When Nb on Hf's site in orthorhombic-I HfO2 [Pbca] is calculated with r2SCAN with HSE06 band edges, the emission FWHM at 300 K for hole capture in charge state 0 is 0.63 eV.

When a (1 1 1) slab of antifluorite rubidium selenide (top layer Rb, then Se) is calculated with r2SCAN+rVV10, the outward relaxation of surface Rb atoms relative to the slab center is 0.00 Å.

When a (1 1 1) slab of CaAu5 [F-43m, cubic] (top layer 3 Au, then Ca) is calculated with DFT (r2SCAN), the work function Φ is 4.84 eV.

We ran hybrid DFT (HSE06) on Te on the Sb site in half-Heusler ScPtSb [F-43m, cubic] (remark: further charges may be stable) and found that its donor level (0/+1) above E_v is 0.90 eV and its donor level (0/+1) below E_c is 0.04 eV.

When migration of the O interstitial in zinc telluride (ZnTe) (charge state -2) is calculated with RPA+ on HSE06's orbitals (remark: this method missed its lab check), the migration barrier in all three dimensions is 1.91 eV.

When the complex formed by F on the O site and Cl on the O site in β-gallium oxide [C2/m, monoclinic] is calculated with DFT (r2SCAN), the E_b for Cl_O• + F_O• ⇌ (Cl_O-F_O)•• (energy cost of separating the pair) is -0.22 eV.

We ran r2SCAN with HSE06 band edges on K on the Ba site in BaSb2B2O7 [R32, rhombohedral] (remark: further charges may be stable) and found that its unpaired-electron count n_unp at a net charge of 0 is 1 and its unpaired-electron count n_unp at a net charge of -1 is 0.00.

When a (0 1 0) slab of ordered Cs0.75Na0.25Pb [Cmcm, orthorhombic] (top layer Cs, then 2 Pb) is calculated with DFT (r2SCAN), the outward relaxation of surface Cs atoms relative to the slab center is -0.23 Å.

When a self-localized electron in ZnRhF5 [C2/c, monoclinic] is calculated with DFT (r2SCAN), the self-trapping energy is 0.61 eV, the energy level below the conduction band minimum is 1.53 eV, the lattice distortion energy is 0.92 eV and the hopping barrier is 0.17 eV.

We ran hybrid DFT (HSE06) on F on S's site in Ag2SnSeS2 [Cmc21] (remark: further charges may be stable) and found that its transition level (−1/+1) above E_v is 0.94 eV and its transition level (−1/+1) below E_c is 0.10 eV.

We ran DFT (r2SCAN) on a neutral vacant Mo site in In6MoO12 [R-3, rhombohedral] (Mo-rich conditions) and found that its total moment difference (final − initial) is 0.0 μ_B.

When a random solid solution of IrAl0.5Y0.5 [Pm-3m, cubic] is calculated with DFT (r2SCAN), the cell volume per atom is 16.7 Å³ per atom.

When O on N's site in orthorhombic MgGeN2 [Pna21] (site 4a at 0.06 0.61 0.37, in the growth that favours it most) is calculated with r2SCAN with HSE06 band edges, the defect formation energy at mid-gap is 1.37 eV.

When a vacant O site in AgBiCr2O8 [I-4, tetragonal] (on the 8g position, fractional coordinates 0.12, 0.24, 0.42) is calculated with r2SCAN with HSE06 band edges (remark: further charges may be stable; By its imaginary polar vibration the perfect crystal would distort at 0 K, and these numbers are for the undistorted form), the emission FWHM at 300 K for hole capture in charge state +1 is 0.56 eV.

When a (1 1 0) slab of strontium hexaboride (SrB6) [Pm-3m, cubic] (top layer a half layer of SrB2, then 2 B) is calculated with DFT (r2SCAN), the surface formation energy is 2.37 J/m².

When a (0 0 1) slab of AuSn [Pnma, orthorhombic] (top layer AuSn, then AuSn) is calculated with DFT (r2SCAN), the half the trace of the surface stress tensor (tensile positive) is 0.9 N/m.